## K3NaMgCl6 (R-3c)
r2SCAN+rVV10 results
shear modulus μ: 14 GPa
Young's modulus: 36 GPa

## IrSiTe (Pbca)
r2SCAN+rVV10 results
theoretical density: 10.13 g/cm3
energy relative to competing phases: -52 meV atom⁻¹
cohesive energy: 5.53 eV per atom

## CsNdTe3Zn (Cmcm)
the study of doping limits (r2SCAN, against HSE06's band edges) results
p-type pinning energy relative to the VBM: -0.25 eV
n-type doping limit below the CBM: 0.35 eV

## Mo2Si2Te7 (C2)
r2SCAN+rVV10 results
bulk modulus: 25 GPa

## SiTc2W (Fm-3m)
r2SCAN, quasi-harmonic to first order results
direction-averaged linear expansion coefficient α_L(300 K) computed with the r2SCAN functional: 6.6 10⁻⁶/K
r²SCAN mean coefficient of linear thermal expansion (CLTE) between 300 and 1000 K: 7.0 10⁻⁶/K
mode-averaged Grüneisen parameter at 300 K calculated with the r²SCAN functional: 2.16
α_V B_T (300 K, r²SCAN): 5.90 MPa/K

## IrPt2Sb3Sc2Zr (Imm2)
the study of doping limits (r2SCAN, against HSE06's band edges) results
p-type pinning energy relative to the VBM: -0.52 eV
n-type doping limit below the CBM: 0.22 eV

## MgP2Sn(010) surface (Pna21)
r²SCAN results
surface formation energy: 0.7 J/m2

## AgGa7Gd8O24 (P21/c)
r²SCAN results
shear modulus μ: 78 GPa
Young's modulus: 205 GPa

## orthorhombic PdS2
HSE06 with spin-orbit coupling results
difference between the direct and fundamental band gaps (HSE06+SOC): 0.87 eV
E_g(HSE06) − E_g(HSE06+SOC): 0.00 eV

## Ga2MgMn (P4/mmm)
r²SCAN results
remark: the magnetic order is undecided
largest atomic magnetic moment: 3.62 μ_B
volume magnetization μ_0M: 0.00 T
magnitude of the spin polarization at the Fermi level: 0.00 %
energy of the lowest non-ferromagnetic order relative to the ferromagnetic state: -2 meV per magnetic atom

## ordered Zr0.5Ti0.5N (P63/mmc)
r²SCAN results
formation energy per atom: -1.8 eV per atom

## Ag3S4V (Pmc21)
r2SCAN+rVV10 results
net magnetic moment μ: 0.0 μB/atom

## AsFe3O7 (R3m)
HSE06 results
calculated E_g (direct): 3.91 eV

## Cl7RbTi6 (P3)
r2SCAN+rVV10 results
average volume per atom: 22 Å³/atom

## CsV3O8 (P21/m)
r2SCAN+rVV10 results
bulk modulus: 39 GPa

## Ru2Si2Sm (I4/mmm)
LDA results
theoretical density: 8.34 g/cm3
DOS at the Fermi level: 0.48 per eV per atom

## AuCs (Cmmm)
r2SCAN+rVV10 results
formation energy per atom: -0.3 eV per atom

## V4SiC3 (P63/mmc)
r²SCAN results
shear modulus μ: 154 GPa
Young's modulus: 384 GPa

## ordered Sc2Te0.5Se2.5 (Fdd2)
r2SCAN+rVV10 results
net magnetic moment μ: 0.0 μB/atom

## BiCd6Mg6P23Sn12 (P1)
DD-r2SCANH with spin-orbit coupling results
calculated energy gap: 1.6 eV

## Cr3MgN4 (P21/m)
r²SCAN results
formation energy per atom: -0.9 eV per atom

## CoHfMgO4 (P4122)
r2SCAN+U results
shear modulus μ: 70 GPa
Young's modulus: 183 GPa

## Na2O5Ti2 (C2/m)
HSE06 results
calculated E_g (direct): 5.11 eV
theoretical density: 2.99 g/cm3
energy relative to competing phases: 30 meV atom⁻¹
measured: Na2O5Ti2 (orthorhombic): density = 3.42 g/cm³

## CuPtZn2(213) surface (I4/mmm)
r2SCAN+rVV10 results
work function φ: 4.6 eV

## As2Mn23O50 (R-3)
r2SCAN+U+rVV10 results
layer exfoliation energy: 9.0 meV/Å²

## NiTa (P4/nmm), compare: mixture
RPBE results
volume calculated with the RPBE functional: 14.88 Å³/atom
formation energy computed using the RPBE functional: -0.256 eV per atom

## Y2Pb3O2 (I4/mmm), (105) surface
r²SCAN results
surface formation energy: 0.5 J/m2

## HfO4SSc2 (R-3m)
r²SCAN results
net magnetic moment μ: 0.0 μB/atom

## Ca3IrN(130) surface (Cmcm)
r²SCAN results
work function φ: 2.6 eV

## AlGaNa2O4 (I-4)
r²SCAN results
bulk modulus: 80 GPa

## Ba6F17Li4Mg2N (Cmmm)
HSE06 results
calculated energy gap: 3.0 eV

## AgAlTe4Zn2 (I-42m)
r²SCAN results
average volume per atom: 30 Å³/atom